Computed values

r2SCAN+rVV10, averaged at 300 K run on HgZnGeSe4 (I-4) finished: average hole effective mass = 0.64 m₀
DFT (r2SCAN) run on zinc-blende BeSe (F-43m) finished: r2SCAN full-QHA average linear CTE at 300 K = 7.9 ×10⁻⁶ K⁻¹, fraction of the positive thermal expansion cancelled by negative-Grüneisen phonons at 300 K (r2SCAN) = 0.0 %
isotropic Eliashberg theory in r2SCAN run on Lu2RuZn (Fm-3m) finished: Tc obtained from the isotropic Eliashberg equations with the r²SCAN functional = 0.0 K
DFT (r2SCAN) run on Li2Pt3Cd7 (P-3m1) finished: E_form = -0.39 eV/atom
DFT (r2SCAN) run on lead chlorobromide (Pmn21) finished: atomic volume = 31.9 Å^3/atom
r2SCAN, of the electrons alone, at long wavelengths run on half-Heusler VRuSb finished: RI = 5.169, birefringence Δn = 0.000
r2SCAN+rVV10 run on PbSb2S4 (R-3m) finished: magnetization M = 0.00 μB per atom
DFT (r2SCAN) run on ScGa (Pm-3m) finished: E_form = -0.63 eV/atom